Calculations on an O atom (bonded to 2 In, 1 Ga and 1 Zn; 2.79 Å from the defect) at interstitial H (charge -1; as H on metal; nearest metals Zn at 1.8 Å, In at 1.8 Å, In at 2.7 Å, Zn at 3.3 Å and Zn at 3.3 Å) in a-InGaZnO (In:Ga:Zn = 3:2:1) with DFT-r2SCAN (remark: not checked against measurements; a learned potential made the glass; usually not the lowest form at this charge; without the cell's charged background, about 0.2 eV higher per unit of positive charge; with the core hole its sign may differ) yield an initial-state O 1s core-level shift (CLS) from the mean O binding energy in the defect-free film of -0.07 eV and an O 1s binding energy shift without final-state effects, relative to the same atom in the absence of the defect of -0.11 eV. With DFT-r2SCAN, we obtain for an O atom (bonded to 2 In and 1 Zn; 2.91 Å from the defect) at an O vacancy with one H 3.2 Å away (charge -1; as H on metal; the missing O was bonded to 4 Zn; the metals nearest to the vacant site are Zn at 1.5 Å, Zn at 1.6 Å, Zn at 2.0 Å, Zn at 2.7 Å and Zn at 3.2 Å) in non-crystalline In-Zn oxide of metal composition In:Zn = 1:3 (remark: not checked against measurements; a learned potential made the glass; it may ionize in a larger cell; metals trap two of the electrons, and in HSE06 such forms are almost never as stable as charge +1; without the cell's charged background, about 0.2 eV higher per unit of positive charge; with the core hole its sign may differ) an initial-state O 1s core-level shift (CLS) from the mean O binding energy in the defect-free film of -0.12 eV and an O 1s binding energy shift without final-state effects, relative to the same atom in the absence of the defect of 0.10 eV. Calculations on an O atom (bonded to 1 In and 3 Zn; 3.99 Å from the defect) at interstitial H (charge -1; as a hydroxyl; nearest metals Zn at 2.4 Å, Zn at 2.4 Å, Zn at 2.5 Å, Zn at 2.8 Å and In at 2.9 Å) in a-InGaZnO (In:Ga:Zn = 1:1:2) with DFT-r2SCAN (remark: not checked against measurements; a learned potential made the glass; it may ionize in a larger cell; metals trap two of the electrons, and in HSE06 such forms are almost never as stable as charge +1; includes a lasting rearrangement of the glass; without the cell's charged background, about 0.2 eV higher per unit of positive charge; with the core hole its sign may differ) yield an initial-state O 1s core-level shift (CLS) from the mean O binding energy in the defect-free film of 0.29 eV and an O 1s binding energy shift without final-state effects, relative to the same atom in the absence of the defect of 0.37 eV. Calculations on an O atom (bonded to 4 In; 2.99 Å from the defect) at interstitial H (charge +1; as a hydroxyl; nearest metals Ga at 2.6 Å, In at 2.6 Å, In at 2.8 Å, In at 3.0 Å and In at 3.3 Å) in amorphous In-Ga-Zn oxide (In:Ga:Zn = 4:1:1) with DFT-r2SCAN (remark: not checked against measurements; a learned potential made the glass; the structure isn't a minimum in HSE06; includes a lasting rearrangement of the glass; without the cell's charged background, about 0.2 eV higher per unit of positive charge; with the core hole its sign may differ) yield an initial-state O 1s core-level shift (CLS) from the mean O binding energy in the defect-free film of -0.07 eV and an O 1s binding energy shift without final-state effects, relative to the same atom in the absence of the defect of 0.20 eV. With DFT-r2SCAN, we obtain for an O atom (bonded to 2 In and 2 Ga; 3.83 Å from the defect) at an O vacancy (charge 0; the missing O was bonded to 2 In and 2 Ga; nearest metals In at 2.0 Å, Ga at 2.0 Å, Ga at 2.4 Å, In at 2.9 Å and In at 3.4 Å) in amorphous In-Ga oxide (In:Ga = 1:1) (remark: not checked against measurements; a learned potential made the glass; with the core hole its sign may differ) an initial-state O 1s core-level shift (CLS) from the mean O binding energy in the defect-free film of 0.51 eV and an O 1s binding energy shift without final-state effects, relative to the same atom in the absence of the defect of 0.06 eV. Calculations on an O atom (bonded to 1 Ga and 3 Zn; 3.22 Å from the defect) at an O vacancy with one H 2.1 Å away (charge +1; as H on metal; the missing O was bonded to 3 Ga; the metals nearest to the vacant site are Ga at 1.9 Å, Ga at 2.2 Å, Ga at 2.4 Å, Zn at 2.6 Å and Zn at 2.7 Å) in non-crystalline Ga-Zn oxide of metal composition Ga:Zn = 1:2 with DFT-r2SCAN (remark: not checked against measurements; a learned potential made the glass; without the cell's charged background, about 0.2 eV higher per unit of positive charge; with the core hole its sign may differ) yield an initial-state O 1s core-level shift (CLS) from the mean O binding energy in the defect-free film of 0.25 eV and an O 1s binding energy shift without final-state effects, relative to the same atom in the absence of the defect of 0.16 eV. Calculations on an O atom (bonded to 1 In and 2 Ga; 2.90 Å from the defect) (the lower in shift of 2 such) at an O vacancy holding two H (charge 0; as two H on metals; the missing O was bonded to 2 In and 1 Ga; nearest metals Ga at 1.9 Å, Ga at 2.7 Å, In at 2.9 Å, Ga at 3.2 Å and In at 3.3 Å) in amorphous In-Ga oxide (In:Ga = 1:2) with DFT-r2SCAN (remark: not checked against measurements; a learned potential made the glass; with the core hole its sign may differ) yield an initial-state O 1s core-level shift (CLS) from the mean O binding energy in the defect-free film of -0.71 eV and an O 1s binding energy shift without final-state effects, relative to the same atom in the absence of the defect of -0.31 eV. With DFT-r2SCAN, we obtain for an O atom (bonded to 3 Ga; 2.96 Å from the defect) at an O vacancy with one H 2.5 Å away (charge +1; as H on metal; the missing O was bonded to 3 Ga; the metals nearest to the vacant site are Ga at 1.8 Å, Ga at 2.2 Å, Ga at 2.3 Å, Zn at 2.8 Å and Ga at 3.1 Å) in amorphous In-Ga-Zn oxide (In:Ga:Zn = 1:4:1) (remark: not checked against measurements; a learned potential made the glass; without the cell's charged background, about 0.2 eV higher per unit of positive charge; with the core hole its sign may differ) an initial-state O 1s core-level shift (CLS) from the mean O binding energy in the defect-free film of -0.01 eV and an O 1s binding energy shift without final-state effects, relative to the same atom in the absence of the defect of -0.19 eV. With DFT-r2SCAN, we obtain for an O atom (bonded to 2 In and 2 Zn; to 2 In and 1 Ga without the defect; 3.05 Å from the defect) at interstitial H (charge -1; as a hydroxyl; nearest metals Ga at 2.3 Å, Zn at 2.4 Å, Zn at 2.7 Å, In at 2.8 Å and Ga at 2.8 Å) in a-InGaZnO (In:Ga:Zn = 1:3:2) (remark: not checked against measurements; a learned potential made the glass; metals trap two of the electrons, and in HSE06 such forms are almost never as stable as charge +1; includes a lasting rearrangement of the glass; without the cell's charged background, about 0.2 eV higher per unit of positive charge; with the core hole its sign may differ) an initial-state O 1s core-level shift (CLS) from the mean O binding energy in the defect-free film of -0.38 eV and an O 1s binding energy shift without final-state effects, relative to the same atom in the absence of the defect of -0.18 eV. Calculations on an O atom (of a hydroxyl; neighbours Ga at 2.01 Å (which has 5 O), In at 2.18 Å (6 O), In at 2.38 Å (6 O); H at 0.972 Å; 0.97 Å from the defect) at interstitial H (charge +1; as a hydroxyl; nearest metals Ga at 2.5 Å, In at 2.6 Å, In at 2.8 Å, In at 2.8 Å and In at 3.1 Å) in a-InGaZnO (In:Ga:Zn = 2:3:1) with DFT-r2SCAN (remark: not checked against measurements; a learned potential made the glass; without the cell's charged background, about 0.2 eV higher per unit of positive charge; with the core hole its sign may differ) yield an initial-state O 1s core-level shift (CLS) from the mean O binding energy in the defect-free film of 0.81 eV and an O 1s binding energy shift without final-state effects, relative to the same atom in the absence of the defect of 1.63 eV. Calculations on an O atom (bonded to 4 In; 2.60 Å from the defect) at interstitial H (charge +1; as a hydroxyl; nearest metals Zn at 2.5 Å, In at 2.7 Å, In at 2.8 Å, In at 2.8 Å and In at 3.4 Å) in a-InGaZnO (In:Ga:Zn = 10:1:1) with DFT-r2SCAN (remark: not checked against measurements; a learned potential made the glass; without the cell's charged background, about 0.2 eV higher per unit of positive charge; with the core hole its sign may differ) yield an initial-state O 1s core-level shift (CLS) from the mean O binding energy in the defect-free film of 0.19 eV and an O 1s binding energy shift without final-state effects, relative to the same atom in the absence of the defect of 0.06 eV. With DFT-r2SCAN, we obtain for an O atom (bonded to 1 In and 3 Zn; 3.44 Å from the defect) at an O vacancy (charge +2; the missing O was bonded to 2 In and 2 Zn; nearest metals In at 2.4 Å, In at 2.4 Å, Zn at 2.6 Å, Zn at 3.4 Å and Zn at 3.5 Å) in a-InGaZnO (In:Ga:Zn = 2:1:3) (remark: not checked against measurements; a learned potential made the glass; without the cell's charged background, about 0.2 eV higher per unit of positive charge; with the core hole its sign may differ) an initial-state O 1s core-level shift (CLS) from the mean O binding energy in the defect-free film of -0.26 eV and an O 1s binding energy shift without final-state effects, relative to the same atom in the absence of the defect of 0.15 eV. With DFT-r2SCAN, we obtain for an O atom (bonded to 3 In and 1 Zn; 2.56 Å from the defect) at an O vacancy holding one H (charge -1; as H on metal; the missing O was bonded to 3 In; nearest metals In at 1.9 Å, In at 2.0 Å, In at 3.4 Å, In at 3.5 Å and Zn at 3.5 Å) in non-crystalline In-Zn oxide of metal composition In:Zn = 5:1 (remark: not checked against measurements; a learned potential made the glass; it may ionize in a larger cell; metals trap two of the electrons, and in HSE06 such forms are almost never as stable as charge +1; without the cell's charged background, about 0.2 eV higher per unit of positive charge; with the core hole its sign may differ) an initial-state O 1s core-level shift (CLS) from the mean O binding energy in the defect-free film of 0.08 eV and an O 1s binding energy shift without final-state effects, relative to the same atom in the absence of the defect of -0.13 eV. Calculations on an O atom (of a hydroxyl; neighbours Ga at 2.02 Å (which has 5 O), Ga at 2.15 Å (5 O), In at 2.32 Å (6 O); H at 0.991 Å; 0.99 Å from the defect) at interstitial H (charge +1; as a hydroxyl; nearest metals Ga at 2.5 Å, Ga at 2.6 Å, In at 2.8 Å, Ga at 2.8 Å and Ga at 2.8 Å) in non-crystalline In-Ga oxide of metal composition In:Ga = 1:5 with DFT-r2SCAN (remark: not checked against measurements; a learned potential made the glass; includes a lasting rearrangement of the glass; without the cell's charged background, about 0.2 eV higher per unit of positive charge; with the core hole its sign may differ) yield an initial-state O 1s core-level shift (CLS) from the mean O binding energy in the defect-free film of 0.93 eV and an O 1s binding energy shift without final-state effects, relative to the same atom in the absence of the defect of 0.98 eV. With DFT-r2SCAN, we obtain for an O atom (bonded to 1 In and 2 Ga; 3.25 Å from the defect) at an O vacancy (charge 0; the missing O was bonded to 1 In, 1 Ga and 2 Zn; nearest metals Zn at 1.6 Å, Zn at 1.7 Å, In at 2.2 Å, Ga at 2.4 Å and Zn at 2.8 Å) in amorphous In-Ga-Zn oxide (In:Ga:Zn = 1:3:6) (remark: not checked against measurements; a learned potential made the glass; with the core hole its sign may differ) an initial-state O 1s core-level shift (CLS) from the mean O binding energy in the defect-free film of 0.26 eV and an O 1s binding energy shift without final-state effects, relative to the same atom in the absence of the defect of 0.03 eV. With DFT-r2SCAN, we obtain for an O atom (bonded to 3 Ga; 3.32 Å from the defect) at an O vacancy (charge 0; the missing O was bonded to 3 Ga; nearest metals Ga at 1.5 Å, Ga at 1.5 Å, Ga at 2.0 Å, Ga at 3.2 Å and Zn at 3.3 Å) in non-crystalline Ga-Zn oxide of metal composition Ga:Zn = 5:1 (remark: not checked against measurements; a learned potential made the glass; with the core hole its sign may differ) an initial-state O 1s core-level shift (CLS) from the mean O binding energy in the defect-free film of 0.53 eV and an O 1s binding energy shift without final-state effects, relative to the same atom in the absence of the defect of 0.26 eV. Calculations on an O atom (bonded to 2 Ga and 1 Zn; 3.00 Å from the defect) at an O vacancy with one H 4.1 Å away (charge -1; as H on metal; the missing O was bonded to 2 Ga and 1 Zn; the metals nearest to the vacant site are Zn at 1.3 Å, Ga at 1.4 Å, Ga at 2.5 Å, Ga at 3.3 Å and Ga at 3.7 Å) in non-crystalline Ga-Zn oxide of metal composition Ga:Zn = 2:1 with DFT-r2SCAN (remark: not checked against measurements; a learned potential made the glass; metals trap two of the electrons; includes a lasting rearrangement of the glass; without the cell's charged background, about 0.2 eV higher per unit of positive charge; with the core hole its sign may differ) yield an initial-state O 1s core-level shift (CLS) from the mean O binding energy in the defect-free film of -0.04 eV and an O 1s binding energy shift without final-state effects, relative to the same atom in the absence of the defect of -0.03 eV. Calculations on an O atom (bonded to 2 Ga and 2 Zn; 3.36 Å from the defect) at an O vacancy holding one H (charge +1; as H on metal; the missing O was bonded to 1 Ga and 2 Zn; nearest metals Zn at 1.7 Å, Zn at 2.0 Å, Ga at 2.9 Å, Ga at 3.0 Å and Ga at 3.4 Å) in non-crystalline Ga-Zn oxide of metal composition Ga:Zn = 1:1 with DFT-r2SCAN (remark: not checked against measurements; a learned potential made the glass; without the cell's charged background, about 0.2 eV higher per unit of positive charge; with the core hole its sign may differ) yield an initial-state O 1s core-level shift (CLS) from the mean O binding energy in the defect-free film of 0.47 eV and an O 1s binding energy shift without final-state effects, relative to the same atom in the absence of the defect of 0.02 eV. With DFT-r2SCAN, we obtain for an O atom (bonded to 2 In and 1 Ga; 3.41 Å from the defect) at an O vacancy (charge +2; the missing O was bonded to 2 In, 1 Ga and 1 Zn; nearest metals In at 2.1 Å, Zn at 2.3 Å, Ga at 2.5 Å, In at 2.7 Å and In at 3.4 Å) in a-InGaZnO (In:Ga:Zn = 4:2:3) (remark: not checked against measurements; a learned potential made the glass; without the cell's charged background, about 0.2 eV higher per unit of positive charge; with the core hole its sign may differ) an initial-state O 1s core-level shift (CLS) from the mean O binding energy in the defect-free film of 0.65 eV and an O 1s binding energy shift without final-state effects, relative to the same atom in the absence of the defect of 0.46 eV. With DFT-r2SCAN, we obtain for an O atom (bonded to 3 In; 2.73 Å from the defect) at an O vacancy holding one H (charge -1; as H on metal; the missing O was bonded to 3 In and 1 Ga; nearest metals Ga at 1.7 Å, In at 1.9 Å, In at 2.4 Å, In at 2.5 Å and In at 3.6 Å) in non-crystalline In-Ga oxide of metal composition In:Ga = 3:1 (remark: not checked against measurements; a learned potential made the glass; it may ionize in a larger cell; metals trap two of the electrons, and in HSE06 such forms are almost never as stable as charge +1; without the cell's charged background, about 0.2 eV higher per unit of positive charge; with the core hole its sign may differ) an initial-state O 1s core-level shift (CLS) from the mean O binding energy in the defect-free film of -0.39 eV and an O 1s binding energy shift without final-state effects, relative to the same atom in the absence of the defect of 0.01 eV. With DFT-r2SCAN, we obtain for an O atom (neighbours Ga at 1.92 Å (which has 4 O), Zn at 1.97 Å (4 O), Zn at 2.05 Å (4 O), Zn at 2.13 Å (3 O); 2.51 Å from the defect) at an O vacancy holding one H (charge -1; as H on metal; the missing O was bonded to 1 Ga and 3 Zn; nearest metals Ga at 1.6 Å, Zn at 1.8 Å, Zn at 2.1 Å, Zn at 2.7 Å and Ga at 3.2 Å) in non-crystalline Ga-Zn oxide of metal composition Ga:Zn = 1:5 (remark: not checked against measurements; a learned potential made the glass; metals trap two of the electrons, and in HSE06 such forms are almost never as stable as charge +1; without the cell's charged background, about 0.2 eV higher per unit of positive charge; with the core hole its sign may differ) an initial-state O 1s core-level shift (CLS) from the mean O binding energy in the defect-free film of 0.32 eV and an O 1s binding energy shift without final-state effects, relative to the same atom in the absence of the defect of -0.47 eV. With DFT-r2SCAN, we obtain for an O atom (bonded to 3 In and 1 Zn; 3.25 Å from the defect) at an O vacancy holding two H (charge +2; as one H on metal and a hydroxyl; the missing O was bonded to 1 In and 2 Zn; nearest metals Zn at 1.9 Å, Zn at 2.0 Å, In at 2.2 Å, Zn at 2.7 Å and Zn at 3.1 Å) in a-InGaZnO (In:Ga:Zn = 5:1:6) (remark: not checked against measurements; a learned potential made the glass; without the cell's charged background, about 0.2 eV higher per unit of positive charge; with the core hole its sign may differ) an initial-state O 1s core-level shift (CLS) from the mean O binding energy in the defect-free film of -0.03 eV and an O 1s binding energy shift without final-state effects, relative to the same atom in the absence of the defect of 0.02 eV. Calculations on an O atom (bonded to 2 In, 1 Ga and 1 Zn; to 1 In and 2 Ga without the defect; 2.39 Å from the defect) at an O vacancy with one H 2.3 Å away (charge -1; as H on metal; the missing O was bonded to 1 In and 2 Ga; the metals nearest to the vacant site are Ga at 1.5 Å, Zn at 1.6 Å, Zn at 2.3 Å, Ga at 2.5 Å and Ga at 3.0 Å) in amorphous InGaZnO4 with DFT-r2SCAN (remark: not checked against measurements; a learned potential made the glass; metals trap two of the electrons, and in HSE06 such forms are almost never as stable as charge +1; without the cell's charged background, about 0.2 eV higher per unit of positive charge; with the core hole its sign may differ) yield an initial-state O 1s core-level shift (CLS) from the mean O binding energy in the defect-free film of -0.17 eV and an O 1s binding energy shift without final-state effects, relative to the same atom in the absence of the defect of -0.09 eV. With DFT-r2SCAN, we obtain for an O atom (neighbours Zn at 1.84 Å (which has 3 O), Zn at 1.89 Å (4 O), In at 2.02 Å (5 O); 3.56 Å from the defect) at an O vacancy (charge 0; the missing O was bonded to 1 In and 3 Zn; nearest metals Zn at 1.7 Å, In at 2.4 Å, Zn at 2.4 Å, Zn at 2.7 Å and Zn at 3.0 Å) in non-crystalline In-Zn oxide of metal composition In:Zn = 1:2 (remark: not checked against measurements; a learned potential made the glass; with the core hole its sign may differ) an initial-state O 1s core-level shift (CLS) from the mean O binding energy in the defect-free film of -0.17 eV and an O 1s binding energy shift without final-state effects, relative to the same atom in the absence of the defect of -0.45 eV.